rev-vdW-DF2 predicts that SbAs3Se2Te4 (space group Pm, no. 6) (remark: doubtful) has an extinction coefficient k at 589 nm of 6.518.
DFT (r2SCAN) gives AgCu6In (space group P-6m2, no. 187) a calculated bandgap energy of 0.00 eV.
MACE-MPA-0 (machine-learned potential) predicts that SnGe2O6 (space group P-31m) has a lowest zone-center optical phonon frequency (negative if imaginary) of 158.6 cm⁻¹.
DFT (r2SCAN) gives MgHg3Se3Te (space group P3m1, no. 156) (ε_biax = +3% in the (11-20) plane) an a-axis length of 4.479 Å, a lattice parameter c of 14.80 Å, a D_calc of 6.603 g/cm3, an average nearest-neighbor distance of 2.694 Å, a minimum distance from Te to its nearest neighbors of 2.811 Å and a distance from tellurium to the furthest atom in its first coordination sphere of 2.880 Å.
rMS-RPBEl gives Ag4AlSnSb2 (space group P-4m2, no. 115) an average DOS within approximately ±0.2 eV of the Fermi level of 0.339 states/eV per atom.
hybrid DFT (HSE06) predicts that PoCl2 (space group Fm-3m, no. 225) has a formation energy per atom of 0.11 eV atom⁻¹.
r²SCAN+rVV10 gives IrCo5Pt2 (space group Amm2, no. 38) (remark: doubtful: it includes the strain energy of another functional's geometry) a formation energy per atom of -0.09 eV atom⁻¹.
r²SCAN0 predicts that SnSi4Ge5 (space group Imm2, no. 44) ([100]–[001] shear strain: +6.75%) (remark: doubtful) has a calculated bandgap energy of 1.10 eV.
DFT (r2SCAN) gives Nb3Si2 (space group P4/mbm) an a-axis length of 6.726 Å, a lattice parameter c of 3.503 Å, a D_calc of 7.018 g/cm3, an average nearest-neighbor distance of 2.535 Å, a minimum distance from Nb to its nearest neighbors of 2.592 Å and a distance from niobium to the furthest atom in its first coordination sphere of 2.685 Å.
PBEsol+DMFT gives PdPt4Ni3 (space group I4/mmm, no. 139) (ε_biax = +1.5% in the (110) plane) a largest paramagnetic-state d-shell local moment at long times of 0.435 μ_B, a largest instantaneous d-electron local moment of 1.075 μ_B and a ratio of the quasiparticle effective mass to the band mass of 1.603.
hybrid DFT (HSE06) predicts that PtFe4Ni3 (space group C2, no. 5) (+1.5% [100] uniaxial strain) has a calculated bandgap energy of 0.00 eV.
DFT (LDA) gives Hf2NbSe2Te4 (space group P3m1) an average DOS within approximately ±0.2 eV of the Fermi level of 0.404 states/eV per atom.